Compound, Space group, System, Theory, Remark, Result
GaIn₃O₆, R3, "neutral vacancy on the indium sublattice (site 1 of 3), 40-atom cell", PBEsol, -, net spin magnetisation per cell 2.999 Bohr magnetons; largest atomic spin magnetic moment 0.375 Bohr magnetons
Sn₃Si₄Ge, Cm, -, r2SCAN, -, density of electronic states g(E) within roughly 0.4 eV on either side of the Fermi level 0.137 states/eV per atom; ΔH_mix relative to Sn₃Ge₅ (Cm) and Sn₃Si₅ (Cm) 2.814 meV per atom
B₃N₂As, Imm2, "(100) slab, 4.3 Å film", MACE-MPA-0 (machine-learned potential), -, surface energy per unit area 0.28 J/m²
GeSiO₄, P2₁, "(001) slab, 7.0 Å film", PBE0@PBE, -, computed band-gap energy 5.67 eV
Ni₂SeTe, R3m, "2D sheet, 1 layer", PBE+D3(BJ), -, formation energy -0.07 eV per atom
ZnCu₄, I4/m, "(110) slab, 4.1 Å film", PBE, -, surface energy per unit area 1.56 J/m²
TaNb4N5, P-6m2, "neutral Ta vacancy, 40-atom cell", r2SCAN, -, average nearest-neighbor outward relaxation at the defect site 0.076 Å; largest displacement of a host atom 0.157 Å
IrMn₃, P6₃/mmc, "(101̄0) slab, 8.9 Å film", PBEsol, doubtful, workfunction 4.97 eV